At the B3LYP-D4/C-PCM level, the aqueous-phase reaction in which the HO2⁻ anion oxidizes the Si-H bond of a SiH(SiH3)2-H cluster used to model silicon (2 further explicit waters, etchant at 1 mol/L, multistep oxidation) (remark: this method missed its lab check) shows a ΔG at 25 °C from the lower to the upper of the two points defining the ωB97M-V barrier of 86.2 kJ/mol.
According to B3LYP-D4/C-PCM, the wet-etch step in which OH⁻ cleaves the Si-O bond of Si(OSiH3)(OH)2-OH, a cluster representing SiO2, in aqueous solution (3 further explicit waters, etchant at 1 mol/L, associative path) (remark: this method missed its lab check) has a ΔG at 25 °C from the lower to the upper of the two points defining the ωB97M-V barrier of 69.2 kJ/mol.
At the B3LYP-D4/C-PCM level, the wet-etch step in which aqueous OH⁻ breaks the Ge-O bond of the SiGe oxide model Ge(OH)3-OSiH3 (no further explicit waters, etchant at 1 mol/L, associative path) (remark: this method missed its lab check; with so few waters the barrier may be far off) shows a ΔG at 25 °C from the lower to the upper of the two points defining the ωB97M-V barrier of 49.5 kJ/mol.
According to B3LYP-D4/C-PCM, the aqueous cleavage of the Si-N bond of SiCl(OH)2-NHSiH3 (a cluster model of nitride with leftover Cl) by H3PO4 with H3O⁺ (3 further explicit waters, etchant at 1 mol/L, its parts already together, associative path) (remark: this method missed its lab check; ωB97M-V's Si-N barriers are far below those from measured etch rates) has a ΔG at 25 °C from the lower to the upper of the two points defining the ωB97M-V barrier of 33.2 kJ/mol.
At the B3LYP-D4/C-PCM level, the oxidative attack of HO2⁻ on the Si–Si bond of the SiF3–SiH2OH cluster model of Si in water (3 further explicit waters, etchant at 1 mol/L, multistep oxidation) (remark: this method missed its lab check) shows a ΔG at 25 °C from the lower to the upper of the two points defining the ωB97M-V barrier of 50.8 kJ/mol.
According to B3LYP-D4/C-PCM, the aqueous cleavage of the Si-Si bond of Si(SiH3)2F-SiH3 (a cluster model of silicon) by NH2O⁻ (3 further explicit waters, etchant at 1 mol/L, associative path) (remark: this method missed its lab check; rough, as its top isn't a saddle) has a ΔG at 25 °C from the lower to the upper of the two points defining the ωB97M-V barrier of 61.6 kJ/mol.
At the B3LYP-D4/C-PCM level, aqueous-phase Si–P bond scission in Si(OH)3–PH2 by H2O (phosphorus-doped silicon cluster model) (3 further explicit waters, in pure water, associative path) (remark: this method missed its lab check) shows a ΔG at 25 °C from the lower to the upper of the two points defining the ωB97M-V barrier of 95.9 kJ/mol.
At the B3LYP-D4/C-PCM level, aqueous acid attack by H3O⁺ on cluster-modeled HfO2 (HfF3-OHf(OH)3) with hydrolytic Hf-O bond rupture (3 further explicit waters, etchant at 1 mol/L, hydrolysis) (remark: this method missed its lab check; the metal has fewer neighbors than in many solids, so may react far more easily than its film; the metal may hold too few waters; ωB97M-V's barriers on metals are below measured ones; forms with a further bridge, which can be much lower, were left out) shows a ΔG at 25 °C from the lower to the upper of the two points defining the ωB97M-V barrier of 60.8 kJ/mol.
According to B3LYP-D4/C-PCM, the Ge(OH)2F-GeH3 + HF reaction in water (Ge-Ge cleavage, Ge cluster model) (3 further explicit waters, etchant at 1 mol/L, associative path) (remark: this method missed its lab check; ωB97M-V's barriers for Ge and SiGe are far above those from measured etch rates) has a ΔG at 25 °C from the lower to the upper of the two points defining the ωB97M-V barrier of 194.1 kJ/mol.
According to B3LYP-D4/C-PCM, hydrolysis of the Zr–O bond in the ZrO2 cluster model Zr(OH)3-OZr(OH)3 by H2O in aqueous solution (4 further explicit waters, in pure water, hydrolysis) (remark: this method missed its lab check; the metal has fewer neighbors than in many solids, so may react far more easily than its film; the metal may hold too few waters; ωB97M-V's barriers on metals are below measured ones; forms with a further bridge, which can be much lower, were left out) has a ΔG at 25 °C from the lower to the upper of the two points defining the ωB97M-V barrier of 48.7 kJ/mol.
According to B3LYP-D4/C-PCM, rupture of the Si-N bond of Si(NHSiH3)(NH2)2-NHSiH3 (cluster model of silicon nitride) in aqueous solution by the anion HO2⁻ with its O-O bond kept (3 further explicit waters, etchant at 1 mol/L, associative path) (remark: this method missed its lab check; ωB97M-V's Si-N barriers are far below those from measured etch rates) has a ΔG at 25 °C from the lower to the upper of the two points defining the ωB97M-V barrier of 69.1 kJ/mol.
At the B3LYP-D4/C-PCM level, aqueous HF attack on the Sn-O bond joining Sn(OH)3 and OZn(OH)(H2O)2 in a cluster model of an In/Ga/Zn/Sn oxide like IGZO or ITO (3 further explicit waters, etchant at 1 mol/L, a path on which the metal first binds the new group) (remark: this method missed its lab check; the metal has fewer neighbors than in many solids, so may react far more easily than its film; the metal may hold too few waters; ωB97M-V's barriers on metals are below measured ones; forms with a further bridge, which can be much lower, were left out) shows a ΔG at 25 °C from the lower to the upper of the two points defining the ωB97M-V barrier of 60.1 kJ/mol.
At the B3LYP-D4/C-PCM level, the aqueous cleavage of the Sn-O bond of Sn(OH)3-OGa(OH)2(H2O) (a cluster model of an oxide of In, Ga, Zn or Sn, such as IGZO or ITO) by acid hydrolysis with H3O⁺ (3 further explicit waters, etchant at 1 mol/L, hydrolysis) (remark: this method missed its lab check; the metal has fewer neighbors than in many solids, so may react far more easily than its film; the metal may hold too few waters; ωB97M-V's barriers on metals are below measured ones; forms with a further bridge, which can be much lower, were left out) shows a ΔG at 25 °C from the lower to the upper of the two points defining the ωB97M-V barrier of 45.3 kJ/mol.
According to B3LYP-D4/C-PCM, hydrolysis of the Ge–O bond of Ge(OH)3-OSiH3 (a cluster model of SiGe oxide) in aqueous solution (2 further explicit waters, in pure water, associative path) (remark: this method missed its lab check) has a ΔG at 25 °C from the lower to the upper of the two points defining the ωB97M-V barrier of 59.8 kJ/mol.
At the B3LYP-D4/C-PCM level, NH3-assisted hydrolysis of the Ta–O bond in the Ta2O5 cluster model TaO(OH)2-OTaO(OH)2 in aqueous solution (3 further explicit waters, etchant at 1 mol/L, hydrolysis) (remark: this method missed its lab check; rough, as its top isn't a saddle; the metal has fewer neighbors than in many solids, so may react far more easily than its film; the metal may hold too few waters; ωB97M-V's barriers on metals are below measured ones; forms with a further bridge, which can be much lower, were left out) shows a ΔG at 25 °C from the lower to the upper of the two points defining the ωB97M-V barrier of 60.0 kJ/mol.
At the B3LYP-D4/C-PCM level, the aqueous oxidation of the Si-Si bond of SiH(OH)-SiH2 in the ring SiH(OH)(SiH2)5 (a cluster model of amorphous silicon) by peracetic acid (3 further explicit waters, etchant at 1 mol/L, multistep oxidation) (remark: this method missed its lab check) shows a ΔG at 25 °C from the lower to the upper of the two points defining the ωB97M-V barrier of 76.3 kJ/mol.
According to B3LYP-D4/C-PCM, the aqueous oxidation of the Si-Sn bond of SiH3-SnH3 (a cluster model of SiGeSn) by peracetic acid (3 further explicit waters, etchant at 1 mol/L, multistep oxidation) (remark: this method missed its lab check) has a ΔG at 25 °C from the lower to the upper of the two points defining the ωB97M-V barrier of 101.5 kJ/mol.
According to B3LYP-D4/C-PCM, the aqueous cleavage of the Ge-Ge bond of GeH(OH)2-GeH3 (a cluster model of germanium) by F⁻ with NH4⁺ (3 further explicit waters, etchant at 1 mol/L, its parts already together, direct path with no adduct) (remark: this method missed its lab check; ωB97M-V's barriers for Ge and SiGe are far above those from measured etch rates) has a ΔG at 25 °C from the lower to the upper of the two points defining the ωB97M-V barrier of 130.2 kJ/mol.
According to B3LYP-D4/C-PCM, OH⁻-induced Si–C bond scission in Si(OH)3–CH3 (low-k OSG cluster model) in aqueous solution (6 further explicit waters, etchant at 1 mol/L, associative path) (remark: this method missed its lab check; B3LYP-D4 and ωB97M-V disagree, so the saddle may be misplaced) has a ΔG at 25 °C from the lower to the upper of the two points defining the ωB97M-V barrier of 172.0 kJ/mol.
According to B3LYP-D4/C-PCM, the aqueous cleavage of the Ti-N bond of TiF3-NHTi(OH)3 (a cluster model of the oxidised surface of a nitride of Ti) by acid hydrolysis with H3O⁺ (3 further explicit waters, etchant at 1 mol/L, hydrolysis) (remark: this method missed its lab check; the metal has fewer neighbors than in many solids, so may react far more easily than its film; the metal may hold too few waters; ωB97M-V's barriers on metals are below measured ones; forms with a further bridge, which can be much lower, were left out) has a ΔG at 25 °C from the lower to the upper of the two points defining the ωB97M-V barrier of 31.0 kJ/mol.
At the B3LYP-D4/C-PCM level, aqueous Si–H hydrolysis on silicon with NH3 as promoter (cluster model: Si(SiH3)2(OH)-H) (3 further explicit waters, etchant at 1 mol/L, associative path) (remark: this method missed its lab check; rough, as its top isn't a saddle) shows a ΔG at 25 °C from the lower to the upper of the two points defining the ωB97M-V barrier of 83.9 kJ/mol.
According to B3LYP-D4/C-PCM, the aqueous cleavage of the Si-Sb bond of SiH2(OH)-SbH2 (a cluster model of antimony-doped silicon) by HF2⁻ with NH4⁺ (3 further explicit waters, etchant at 1 mol/L, its parts already together, associative path) (remark: this method missed its lab check) has a ΔG at 25 °C from the lower to the upper of the two points defining the ωB97M-V barrier of 54.0 kJ/mol.
At the B3LYP-D4/C-PCM level, aqueous peracetic acid oxidizing the Si-Si bond of the SiGe model cluster Si(OH)3-Si(SiH3)(GeH3)2 (3 further explicit waters, etchant at 1 mol/L, multistep oxidation) (remark: this method missed its lab check) shows a ΔG at 25 °C from the lower to the upper of the two points defining the ωB97M-V barrier of 72.6 kJ/mol.
At the B3LYP-D4/C-PCM level, the aqueous oxidation of the Si-H bond of Si(OSiH3)2(SiH3)-H (a cluster model of silicon's native oxide) by H2O2 with NH3 (3 further explicit waters, etchant at 1 mol/L, its parts already together, multistep oxidation) (remark: this method missed its lab check) shows a ΔG at 25 °C from the lower to the upper of the two points defining the ωB97M-V barrier of 67.7 kJ/mol.
At the B3LYP-D4/C-PCM level, the aqueous cleavage of the Ge-Ge bond of GeH2(GeH3)-GeH3 (a cluster model of germanium) by water (1 further explicit water, in pure water, direct path with no adduct) (remark: this method missed its lab check; a lower path may exist; ωB97M-V's barriers for Ge and SiGe are far above those from measured etch rates) shows a ΔG at 25 °C from the lower to the upper of the two points defining the ωB97M-V barrier of 195.0 kJ/mol.
At the B3LYP-D4/C-PCM level, Si-O bond cleavage in Si(OSiH3)3-OH by H2O(aq) aided by AcOH, with Si(OSiH3)3-OH as a model cluster for SiO2 (3 further explicit waters, etchant at 1 mol/L, associative path) (remark: this method missed its lab check) shows a ΔG at 25 °C from the lower to the upper of the two points defining the ωB97M-V barrier of 73.7 kJ/mol.
At the B3LYP-D4/C-PCM level, the aqueous oxidation of the Al-Sb bond of Al(OH)2(H2O)-SbH2 (a cluster model of AlSb) by H2O2 (3 further explicit waters, etchant at 1 mol/L, multistep oxidation) (remark: this method missed its lab check; the metal has fewer neighbors than in many solids, so may react far more easily than its film; the metal may hold too few waters; ωB97M-V's barriers on metals are below measured ones) shows a ΔG at 25 °C from the lower to the upper of the two points defining the ωB97M-V barrier of 30.7 kJ/mol.
At the B3LYP-D4/C-PCM level, hydrolysis of the Ta–O bond in the Ta2O5 cluster model TaO(OH)2-OTaO(OH)2 by H2O in aqueous solution (1 further explicit water, in pure water, hydrolysis) (remark: this method missed its lab check; rough, as its top isn't a saddle; the metal has fewer neighbors than in many solids, so may react far more easily than its film; the metal may hold too few waters; ωB97M-V's barriers on metals are below measured ones; forms with a further bridge, which can be much lower, were left out) shows a ΔG at 25 °C from the lower to the upper of the two points defining the ωB97M-V barrier of 43.4 kJ/mol.
According to B3LYP-D4/C-PCM, the aqueous cleavage of the Ge-O bond of Ge(OGeH3)2(OH)-OGeH3 (a cluster model of GeO2) by F⁻ (3 further explicit waters, etchant at 1 mol/L, associative path) (remark: this method missed its lab check) has a ΔG at 25 °C from the lower to the upper of the two points defining the ωB97M-V barrier of 76.4 kJ/mol.
At the B3LYP-D4/C-PCM level, the aqueous cleavage of the Sn-O bond of Sn(CH3)(OH)2-OSn(OH)2CH3 (a cluster model of a tin-oxo resist) by HF with H3O⁺ (3 further explicit waters, etchant at 1 mol/L, its parts already together, a path on which the metal first binds the new group) (remark: this method missed its lab check; the metal has fewer neighbors than in many solids, so may react far more easily than its film; the metal may hold too few waters; ωB97M-V's barriers on metals are below measured ones; forms with a further bridge, which can be much lower, were left out) shows a ΔG at 25 °C from the lower to the upper of the two points defining the ωB97M-V barrier of 44.0 kJ/mol.
According to B3LYP-D4/C-PCM, the aqueous cleavage of the Si-O bond of Si-OH at a corner of the cube Si8O12, whose other corners bear H (a cluster model of SiO2) by water (3 further explicit waters, in pure water, associative path) (remark: this method missed its lab check) has a ΔG at 25 °C from the lower to the upper of the two points defining the ωB97M-V barrier of 95.0 kJ/mol.
According to B3LYP-D4/C-PCM, the wet-etch step in which aqueous HF2⁻ breaks the Si-Ge bond of the SiGe cluster model Si(SiH3)2(OH)-GeH3 (3 further explicit waters, etchant at 1 mol/L, associative path) (remark: this method missed its lab check; ωB97M-V's barriers for Ge and SiGe are far above those from measured etch rates) has a ΔG at 25 °C from the lower to the upper of the two points defining the ωB97M-V barrier of 61.5 kJ/mol.